Calculated properties

Co3Zn5 [Cmmm] / DFT (r2SCAN) / formation energy per atom 0.0 eV/atom
B27 TiSi / anisotropic Eliashberg theory in r2SCAN / superconducting transition temperature from anisotropic Eliashberg theory in r2SCAN, including any correction for spin-orbit coupling 0.0 K
Na3CuO2 [Ibam] / DFT (r2SCAN) / high-frequency dielectric constant ε∞ 3.55 / min ω_opt(Γ) 104 cm^-1 / highest Γ-point phonon frequency including LO–TO splitting 598 cm^-1 / frequency of the softest polar mode 118 cm^-1 / static birefringence 0.0533
AgCu6VMo5O24 [P1] / r2SCAN+U / density ρ 4.50 g/cc / E_hull (compound itself excluded from the hull) 12 meV/atom
Sc4Ir7Si6 [Im-3m] / the Boltzmann equation for a metal (on r2SCAN's electron-phonon coupling, with PBEsol's spin-orbit correction) / electronic mean free path ℓ at room temperature from r²SCAN, with any spin–orbit coupling correction included 4.4 nm / phonon contribution to the electrical resistivity at room temperature 61.86 μΩ·cm / line resistivity at 8 nm linewidth and 300 K (square cross-section, r2SCAN with any spin-orbit coupling correction) 84.9 μΩ·cm / Drude relaxation time at room temperature (r2SCAN, with any spin-orbit correction) 13.0 fs / resistivity along the most resistive direction divided by that along the least resistive (r²SCAN, any spin-orbit correction included) 1.00 / r2SCAN electron-phonon resistivity at room temperature in the lowest-resistivity direction, including any SOC correction 61.86 μΩ·cm
Sc2Te [Pnma] / r2SCAN+rVV10 / volume 23 Å³ per atom
Li2MgSiS4 [Pmn21] / r2SCAN+rVV10 / shear modulus of elasticity 19 GPa / modulus of elasticity in tension 50 GPa
KLaSe2 [R-3m] / DFT (r2SCAN) / formation energy per atom -2.1 eV/atom